{"compound": "ordered Hf0.25Zr0.75Se2", "space_group": "R-3m", "method": "DFT (PBEsol)", "density of electronic states g(E) within roughly 0.4 eV on either side of the Fermi level [states/eV per atom]": 0.382}
{"compound": "W3TaS4Se4", "space_group": "P3m1", "method": "PBE+D3(BJ)", "remark": "doubtful", "density of electronic states g(E) within roughly 0.4 eV on either side of the Fermi level [states/eV per atom]": 0.195}
{"compound": "RuCo2NiSi8", "space_group": "R3m", "system": "+2% biaxial strain in the (10-10) plane, other dimensions held", "method": "DFT (PBE)", "density of electronic states g(E) within roughly 0.4 eV on either side of the Fermi level [states/eV per atom]": 0.344, "E_strained − E_unstrained [meV/atom]": 11.58, "mean in-plane stress (negative in compression) [GPa]": 6.623}
{"compound": "Mn3MoO8", "space_group": "P2/m", "system": "+2% isotropic strain within the (001) plane", "method": "DFT (PBE)", "remark": "doubtful", "density of electronic states g(E) within roughly 0.4 eV on either side of the Fermi level [states/eV per atom]": 0.377, "spin polarization near the Fermi level [%]": 1.00}